Simulation summary

[r2SCAN linear response, Monte Carlo] K2MoCl6 (I4/mmm): Néel temperature by linear response = 27 K
[HSE06] PrB2O4Cl (P-1) (remark: 4f levels left out): theoretical least direct gap = 6.61 eV
[r2SCAN+D4] Si2H6Te (Pmn21): net moment = 0.00 μB per atom
[GGA-PBE] Ni12YSi6 (R-3m): energy of formation = -0.50 eV per atom
[r²SCAN] Os3Ru3Pa2B4 (P6/mmm): density = 14.48 g/cm³, energy above competing phases = 11 meV/atom, cohesive energy = 7.26 eV/atom, states at Fermi level = 0.60 per eV per atom
[r²SCAN] ScZr7Co16In8 (Fm-3m): largest atomic moment = 1.45 μB, magnetisation = 0.00 T, size of the spin polarisation at Fermi level = 0.0 %, lead of parallel spins over the best other order = -131 meV per magnetic atom
[DD-r2SCANH with spin-orbit coupling] RhOF (P4_2/m): theoretical band gap = 1.42 eV
[r²SCAN] VCuK2S4 (Fddd): net moment = 0.00 μB per atom